{"formula": "MoSSe", "case": "atomically thin sheet", "xc": "LDA", "remark": "doubtful", "electron affinity [eV]": 4.00}
{"formula": "cubic strontium fluoride(110)", "case": "10.2 Å thick film", "xc": "PBEsol", "surface energy per unit area [J/m2]": 0.58, "measured": "SrF2 (fluorite, Fm-3m): surface energy 0.356 J/m² (controlled cleavage)"}
{"formula": "Ge2N2O(110)", "sg": "Imm2", "case": "5.9 Å thick film", "xc": "HSE06@PBE", "calculated energy gap [eV]": 2.57}
{"formula": "LuLaPt2Bi2", "sg": "R3m", "xc": "SevenNet-l3i5 (machine-learned potential)", "elastic stiffness coefficient c44 [GPa]": 25.90}
{"formula": "Na2Cu2TeO6", "sg": "C2/m", "xc": "PBE", "largest atomic spin magnetic moment [Bohr magnetons]": 0.556}
{"formula": "zirconium dioxide", "sg": "Pnma", "case": "neutral oxygen vacancy (VO) (2-fold site), 24-atom simulation cell, O-rich chemical potentials", "xc": "SevenNet-0 (machine-learned potential)", "defect formation enthalpy ΔHf [eV]": 5.75}
{"formula": "Ge3Si2", "sg": "R3m", "xc": "PBE", "length of lattice vector a [angstrom]": 3.982, "unit-cell edge length c [angstrom]": 48.75}
{"formula": "ordered CsHgSbSe1.5S1.5", "sg": "Cm", "xc": "LDA", "cell volume per atom [A^3/atom]": 28.8}
{"formula": "ordered Ge1.5Si1.5N4", "sg": "P-6", "case": "neutral silicon-on-germanium antisite (SiGe), 28-atom supercell, referenced to the pure elements", "xc": "LDA", "remark": "doubtful: it includes the strain energy of another functional's geometry", "defect formation enthalpy ΔHf [eV]": -2.11}
{"formula": "wurtzite lithium fluoride", "case": "substitutional sulfur on the fluorine site (SF), 1-in-18 replacement", "xc": "PBEsol+D3(BJ)", "net spin magnetic moment per cell [Bohr magnetons]": 1, "largest atomic spin magnetic moment [Bohr magnetons]": 0.435}
{"formula": "silver", "case": "(0001)-cut slab, thickness ≈ 14 Å", "xc": "LDA", "near-Fermi-level density of states (DOS, window half-width ≈ 0.2 eV) [states/eV per atom]": 0.306}
{"formula": "L12 Ag3Au", "sg": "Pm-3m", "case": "(111) surface, 4.8 Å film", "xc": "PBE", "mean nearest-neighbor separation [angstrom]": 2.930, "z_max − z_min of the slab's atomic positions [angstrom]": 2.479, "shortest interatomic distance d_min [angstrom]": 2.930}
{"formula": "rock salt cesium chloride", "case": "neutral hydrogen interstitial defect (H_i), 32-atom supercell", "xc": "PBEsol", "largest displacement of a host atom [angstrom]": 0.033}
{"formula": "RuFe2Ni3", "sg": "P4/mmm", "xc": "PBEsol", "cell volume per atom [A^3/atom]": 11.2}
{"formula": "GeSi8C3", "sg": "P3m1", "xc": "PBEsol", "near-Fermi-level density of states (DOS, window half-width ≈ 0.4 eV) [states/eV per atom]": 0.217}
{"formula": "xenotime-type scandium arsenate(110)", "case": "4.8 Å thick film", "xc": "LDA", "ionization potential (IP) [eV]": 8.02}